Simulation summary

* CrWSi4 [#22]: PBEsol (remark: doubtful: the cell and its end members may not have kept one structure) alloy formation enthalpy from the Fddd parent compounds CrSi2 and WSi2 28.70 meV per atom